{"formula": "rhombohedral NaGeCl₃", "sg": "R3c", "case": "+1.5% (0001) biaxial strain", "xc": "GAM", "low-frequency dielectric constant": 6}
{"formula": "CsNaCdS2", "sg": "P3m1", "xc": "GGA-PBEsol", "remark": "doubtful", "low-frequency dielectric constant": 10}
{"formula": "Ga2SiTe", "sg": "I-42d", "case": "+2% uniaxial strain along [001]", "xc": "GGA-PBEsol", "remark": "doubtful", "low-frequency dielectric constant": 17}
{"formula": "hexagonal LaCO₃F", "sg": "P6̄2m", "case": "+1.2% [0001]/[112̄0] shear strain", "xc": "GGA-PBEsol", "low-frequency dielectric constant": 14}
{"formula": "cubic Ba₂AgAs", "sg": "Fm3̄m", "xc": "GGA-PBEsol", "remark": "doubtful", "low-frequency dielectric constant": 51}
{"formula": "tetragonal Cd₂SiTe₄", "sg": "I4̄2m", "xc": "r²SCAN", "low-frequency dielectric constant": 10}
{"formula": "orthorhombic CdScInO₄", "sg": "Imma", "xc": "r²SCAN", "low-frequency dielectric constant": 13}
{"formula": "rhombohedral CaGeF₆", "sg": "R3̄", "xc": "GGA-PBEsol", "low-frequency dielectric constant": 5}